At the r2SCAN+U level, KAg23Ni7InF48 (P-1) shows a mass per unit volume of 6.01 g/cc and a ΔE vs. competing phases of 23 meV atom⁻¹.
According to r2SCAN+rVV10, Nb4Pt4In3Ga intermetallic (I-42m, tetragonal) has a mass per unit volume of 11.09 g/cc, a ΔE vs. competing phases of 42 meV atom⁻¹ and a cohesive energy per atom of 5.78 eV/atom.
According to r2SCAN+rVV10, Mg10Sb2Te7 (Imm2) has a mass per unit volume of 3.72 g/cc, a ΔE vs. competing phases of 34 meV atom⁻¹ and a cohesive energy per atom of 3.03 eV/atom.
According to DFT (r2SCAN), CoNi15Cu4 (Cmme) has a mass per unit volume of 9.25 g/cc, a ΔE vs. competing phases of 29 meV atom⁻¹, a cohesive energy per atom of 4.48 eV/atom and a density of states at the Fermi energy of 0.94 per eV per atom.